Computed values

YSc2Ru (space group P4/mmm) by DFT (r2SCAN) -> E_f -0.32 eV/atom
LuxBi1−xVO4 (x = 0.65) (space group #88), chemically disordered alloy by DFT (r2SCAN) -> E_f -2.83 eV/atom
LaxY1−xNbO4 (x = 0.65) (space group #15), chemically disordered alloy by DFT (r2SCAN) -> E_f -3.43 eV/atom
copper cobalt germanium sulfide (space group #121) by DFT (r2SCAN) -> E_f -0.46 eV/atom
Ca(CuxAu1−x)2Si2 (x = 0.25) (space group #139), chemically disordered alloy by DFT (r2SCAN) -> E_f -0.49 eV/atom
Mg2Si0.257Sn0.743 (space group #225), chemically disordered alloy by DFT (r2SCAN) -> E_f -0.23 eV/atom
Re1−xHfx (x = 0.5) (space group #194), chemically disordered alloy by DFT (r2SCAN) (remark: The cell didn't keep the structure that is given, since the atoms of one kind of site moved 0.43 Å together, its atoms lie 0.41 Å (rms) from their sites and it was strained by 11%, so its values are those of a distorted form) -> E_f -0.10 eV/atom
BeCdSi2As4 (space group I-4) by DFT (r2SCAN) -> E_f -0.21 eV/atom
TiSe2 (space group P63mc) by r2SCAN+rVV10 -> E_f -1.30 eV/atom
stannite Cu2CdSnSe4 (space group I-42m) by DFT (r2SCAN) -> E_f -0.45 eV/atom
Lu1.3In0.7Si2O7 (space group C2/m), random alloy by DFT (r2SCAN) -> E_f -3.14 eV/atom
InGa3N4 (space group Cm) by DFT (r2SCAN) -> E_f -0.46 eV/atom
BaSr2O3 (space group Immm) by DFT (r2SCAN) -> E_f -2.88 eV/atom
CdGa2SnAs4 (space group I-42m) by r2SCAN+rVV10 -> E_f -0.29 eV/atom
MoCrB (space group #140), chemically disordered alloy by DFT (r2SCAN) -> E_f -0.21 eV/atom
CexLa1−xFe2P2 (x = 0.5) (space group #139), chemically disordered alloy by DFT (r2SCAN) -> E_f -0.90 eV/atom